## amorphous oxide with a metal composition of In:Ga:Zn = 1:4:1, Ga atom (neighbours O at 1.83, 1.87, 1.88 and 1.90 Å; nearest metal In at 3.11 Å; 6.9 Å from the defect) at an O vacancy holding one H (charge 0; as H on metal; the missing O was bonded to 1 In and 2 Ga; nearest metals Ga at 1.7 Å, Ga at 2.1 Å, In at 3.0 Å, Ga at 3.2 Å and Ga at 3.3 Å)
LAK on r2SCAN geometries results
remark: not checked against measurements; a learned potential made the glass; it may ionize in a larger cell; the isotropic part lacks core polarization; this form is never the stable one in HSE06
isotropic ⁶⁹Ga hyperfine interaction A_iso: 111 MHz
⁶⁹Ga hyperfine tensor principal component with the smallest absolute value: 108 MHz
principal value of A(⁶⁹Ga) with the second-largest magnitude: 109 MHz
largest-magnitude principal component of the gallium-69 hyperfine interaction: 117 MHz